Simulation summary

Si(100)-(2×1) with the dangling bond of each dimer atom saturated by H, band of the antisymmetric C-H stretch of CH3 bonded to N (the lower in wavenumber of 2 such; 5 modes per cell) at the reacting site after the step Si-H* + Hf(NEtMe)4 → Si-Hf(NEtMe)3* + HNEtMe, computational cell 1.2 nm² in area; rev-vdW-DF2 (remark: the product may have lower forms); intensity-weighted mean harmonic frequency: 2916 1/cm